First-principles data

Substitutional niobium on the gallium site in alpha-gallium nitride (charge state +1, 1 unpaired electron, free-carrier scattering neglected, defect concentration 1×10²⁰ cm⁻³, directionally averaged) was studied in HSE06 (partly with r2SCAN force constants) + T-matrix and Boltzmann transport (remark: the same calculation in r2SCAN missed its lab check on dopants that give free carriers; the defect's scattering is probably a little low; leaves out scattering by the defect's spin or reorientation; from a small supercell, whose images affect the defect strongly), where its lattice thermal conductivity κ_L at 200 K equals 141 W m⁻¹ K⁻¹, its lattice thermal conductivity κ_L at 400 K equals 86.4 W m⁻¹ K⁻¹ and its lattice thermal conductivity κ_L at 600 K equals 63.4 W m⁻¹ K⁻¹.
Interstitial Fe in rutile SnO2 (P42/mnm) (charge +2, 4 unpaired electrons, no free-carrier scattering, 1e20 defects/cm³, averaged over directions) was studied in HSE06 (partly with r2SCAN force constants) + T-matrix and Boltzmann transport (remark: the same calculation in r2SCAN missed its lab check on dopants that give free carriers; the defect's scattering is probably a little low; leaves out scattering by the defect's spin or reorientation), where its lattice thermal conductivity κ_L at 200 K equals 45.7 W m⁻¹ K⁻¹, its lattice thermal conductivity κ_L at 400 K equals 24.4 W m⁻¹ K⁻¹ and its lattice thermal conductivity κ_L at 600 K equals 16.9 W m⁻¹ K⁻¹.
Within PBEsol (partly with r2SCAN force constants) + T-matrix and Boltzmann transport, interstitial Fe in AlSb (F-43m) (charge +1, 3 unpaired electrons, no free-carrier scattering, 1e20 defects/cm³) (remark: the same calculation in r2SCAN missed its lab check on dopants that give free carriers; the defect's scattering is probably a little low; leaves out scattering by the defect's spin or reorientation; sensitive to a small gap between the defect's levels) is found to have a lattice thermal conductivity κ_L at 200 K of 31.6 W m⁻¹ K⁻¹, a lattice thermal conductivity κ_L at 400 K of 17.5 W m⁻¹ K⁻¹ and a lattice thermal conductivity κ_L at 600 K of 12.0 W m⁻¹ K⁻¹.
H on C's site in 4H-SiC (P63mc) (4H polytype, quasi-cubic (k) C site, charge -1, H relaxed off the site, no free-carrier scattering, 1e20 defects/cm³, averaged over directions) was studied in r2SCAN + T-matrix and Boltzmann transport (remark: this method missed its lab check on dopants that give free carriers; the defect's scattering is probably a little low; rough, as a distortion around the defect is nearly unstable), where its lattice thermal conductivity κ_L at 200 K equals 136 W m⁻¹ K⁻¹, its lattice thermal conductivity κ_L at 400 K equals 86.1 W m⁻¹ K⁻¹ and its lattice thermal conductivity κ_L at 600 K equals 66.8 W m⁻¹ K⁻¹.